* diamond (C), silicon–vacancy pair (Si_{C}–V_{C}), charge 0, spin 1, about D3d symmetry, nucleus: C with 3 C at 1.52 to 1.54 Å and 1 Si at 1.99 Å, with the most spin, mean of 6 alike: HSE06 ¹³C isotropic hyperfine parameter a_iso 39.0 MHz, axial component b of the carbon-13 hyperfine tensor (A∥ = a + 2b) 12.2 MHz, spin density integrated over the atom's Voronoi cell 0.211 electrons, PAW-sphere s spin population of the atom 0.015 electrons, spin-up minus spin-down p occupation in the atom's PAW sphere 0.134 electrons
* Co(acac)3 adsorbed on Si-terminated CoSi2(111) precovered with 16.1 Si per nm², 1.49 nm² cell, acac: acetylacetonate: rev-vdW-DF2 net Bader charge of the adsorbate -3.30 e, adsorption-induced work function shift Δφ -1.46 eV, upper end of the adsorbate's harmonic vibrational spectrum 3111 cm^-1
* HfO2 (polar orthorhombic, No. 29) doped with Sc and Mo on 12.5% and 6.25% of the cation sites respectively, stress-free, one quasi-random Hf26Sc4Mo2O64 cell: PBEsol εr^S (static, mean) 24.3, clamped static relative permittivity along a (long axis) 20.6, constant-strain static dielectric constant, b-axis component 26.9, low-frequency dielectric constant along [001], the polar axis, at constant strain 25.3
* diamond cubic Si [Fd-3m], substitutional nitrogen atom next to a substitutional tin atom (N_{Si}–Sn_{Si}), net spin 1 μB at charge 0 and 0 μB at charge -1: r2SCAN (remark: such energies were too low in their lab check) optical ionization energy (vertical) for electron detrapping from charge -1 0.28 eV, Eem^vert (h⁺ capture, initial q = -1) 0.49 eV
* clean wz-ZnO(10-10) surface, C atom (in C9H21O3Ti; bonded to 3 H and C; C-C 1.52 Å; one of 2 alike) of the adsorbed product of the step Ti(OiPr)4 → Ti(OiPr)3* + OiPr*, coverage 0.75 per nm²: PBEsol ΔSCF on r²SCAN+rVV10 geometries (remark: its lab check passed, but had no case like this; the product may have lower forms) binding energy Eb of the carbon 1s level with respect to the vacuum level of the surface without adsorbates (calibrated to one measured line) 290.72 eV
* F diffusion along the Σ5 (001) twist grain boundary in bcc Mo: r2SCAN (remark: this method missed its lab check) ΔE_seg (reference: most stable solute site in bulk Mo, negative = segregation favored) -2.46 eV
* single W adatom on the Ru(0001) surface whose outermost layer is one-quarter Zr: PBEsol (remark: not checked against measurements; the added element's arrangement is assumed) lowest hopping diffusion barrier 2.424 eV
* beta-Ga2O3 [C2/m], Fe on Ga's site next to Li on Ga's site, charge -1, spin 2, on the Ga site with 4 O at a mean 1.84 Å and the Ga site with 6 O at a mean 2.00 Å, about C1 symmetry, nucleus: Fe with 6 O at 1.70 to 2.12 Å, part of the defect and with the most spin: HSE06 (remark: transition-metal guests' couplings missed their lab check; the orbital term is left out, and may be large) ⁵⁷Fe isotropic HFC constant -19.6 MHz, axial component T of the ⁵⁷Fe hyperfine tensor (A∥ = a_iso + 2T) -4.25 MHz